At the HSE06 level, rhombohedral LaCrO3 [R-3c, no. 167] (temperature: 600) shows a fraction of the scattering of heat-carrying phonons arising from four-phonon (4ph) processes in an HSE06 Boltzmann transport calculation at 600 K of 28.8 % and a phonon mean free path at 50% cumulative lattice thermal conductivity at 600 K (BTE, HSE06) of 1.1 nm.
According to r2SCAN with the gap of HSE06, with independent particles, tetragonal ZrSiO4 [I41/amd, no. 141] has a film extinction coefficient at 193 nm of 0.00 and a film refractive index at 193 nm of 2.38.
At the PBEsol with the coupling to phonons level, trigonal TiV2C3 [P-3m1, no. 164] shows an electronic specific heat coefficient γ of 10.48 mJ/(mol K²).
According to r2SCAN+rVV10, Sn4AsP3 [R-3] has an E_form of -0.03 eV per atom.
At the a learned potential level, monoclinic Sc5Si2S3 [C2/m, no. 12] (pair: S Si) shows a lowest two-atom swap energy from a machine-learned potential (MLIP-relaxed cells, no DFT relaxation) of 0.31 eV and a lowest alternative site-ordering energy with the crystal as zero, by MLIP on cells optimised with the MLIP and not DFT (smallest cells, or any cell when clearly below zero) of 8 meV atom⁻¹.
According to anisotropic Eliashberg theory in r2SCAN, monoclinic Ho3Tm2S6 [C2/m, no. 12] has a T_c (anisotropic Eliashberg, r2SCAN) of 0.5 K.
According to r2SCAN, Co2Ti10N5I3 [P-4m2] (remark: the magnetic order is undecided) has a net magnetization of 0.07 μ_B/atom.
According to perturbation theory (r2SCAN), tetragonal Li2HgSnTe4 [I-42m, no. 121] (temperature: 600, bands: hse06, carriers: electrons, doping: 19) has an electronic dielectric constant supplied to AMSET of 8.2.
According to r2SCAN, trigonal ordered Ga0.5Al0.5N [P3m1, no. 156] has an E_form of -1.13 eV per atom.
At the r2SCAN+rVV10 level, the (10-12) hexagonal Ba3Sr3Ag4Te14 surface [P63/m, no. 176] shows a valence band maximum below the vacuum level of 4.63 eV.
At the r2SCAN level, rock-salt SnP [Fm-3m] shows a density of 5.81 g/cm3, a cohesive energy (E_coh) of 3.32 eV per atom and a D(E_F) of 0.304 per eV per atom. Measurements on SnP (Fm-3m) find a density of 5.86 g/cm³ (NaCl type, high-pressure phase quenched to ambient, powder X-ray diffraction).
At the r2SCAN level, cubic Ti6CoIr [Pm-3, no. 200] shows a density of 7.30 g/cm3, a cohesive energy (E_coh) of 5.33 eV per atom and a D(E_F) of 0.873 per eV per atom.
According to r2SCAN, the (1 2 4) orthorhombic LaY3Rh3PtSbTe3 surface [Amm2, no. 38] (remark: may be polar) has a surface formation energy of 0.97 J m-2.
At the r2SCAN+rVV10 level, tetragonal Be5PoTe4 [I-4, no. 82] shows an E_form of -0.39 eV per atom.
According to r2SCAN, rhombohedral BiScCl6 [R3, no. 146] has a density of 3.20 g/cm3, an energy relative to the most stable decomposition products of 0 meV atom⁻¹ and a cohesive energy (E_coh) of 3.56 eV per atom.
According to r2SCAN, the (100) surface of AlAsO4 [I-4] has a valence band maximum below the vacuum level of 8.75 eV.
According to a learned potential, at 300 K with vibrations, on a structure that the potential relaxed and DFT didn't, PON [I41/a] has a mean atomic volume at room temperature from a machine-learned force field with lattice vibrations of 15.39 A^3/atom.
According to PBEsol, tetragonal BePtS2 [P42/mmc, no. 131] has a density of 6.86 g/cm3 and an energy relative to the most stable decomposition products of 47 meV atom⁻¹.
According to at 0 K, r2SCAN, tetragonal RbK3Ta4O12 [P4/mmm, no. 123] has a largest clamped electro-optic coefficient of 114.22 pm/V, a maximum clamped EO figure of merit n³r/ε_r (ε_r in the field direction) of 7.32 pm/V and a clamped (n³r)_max of 1228.6 pm/V.
At the r2SCANh level, monoclinic Be2B2O5 [P21, no. 4] shows an E_form of -2.76 eV per atom.
According to Boltzmann equation in the hybrid HSE06, R-Nb2O5 (temperature: 300) has a direction-averaged lattice thermal conductivity κ_lat at room temperature from the HSE06 phonon BTE of 10.23 W m-1 K-1, a LTC in the most thermally resistive direction at room temperature from the phonon Boltzmann equation at the HSE06 level of 8.05 W m-1 K-1, a max/min LTC anisotropy at room temperature (DFT-HSE06 + BTE) of 1.49, an average phonon linewidth-to-frequency ratio at room temperature from the Boltzmann transport equation with HSE06 of 2.30 % and an off-diagonal share of the lattice thermal conductivity at room temperature in an HSE06 BTE calculation of 3.00 %. When Nb2O5 (amorphous) is measured, the thermal conductivity is 1.1 W/(m K) (film, 298 K, after heating to 500 C, picosecond thermoreflectance).
According to r2SCAN, orthorhombic Ba3Al2Sb4 [Fdd2, no. 43] has a B_0 of 33 GPa.
According to r2SCAN+rVV10, orthorhombic K2(NO3)(N3) [Pmc21, no. 26] has a G of 14 GPa and a Young modulus of 36 GPa.
According to r2SCAN, trigonal Sc3Mg7N2 [P-3m1, no. 164] has an E_form of -0.73 eV per atom.